Calculated properties

Q: What does DFT-HSE06 give for a two-dimensional structure of ferrous bromide (parallel-stacked bilayer with Br directly above non-interfacial Br)?
A: The largest single-site spin moment (m_max) is 3.635 Bohr magnetons.

Task: estimate the DFT-HSE06 result for a two-dimensional structure of Cr2Se2Te (0°-stacked bilayer with Te directly above non-interfacial Se).
Answer: largest single-site spin moment (m_max) 3.351 Bohr magnetons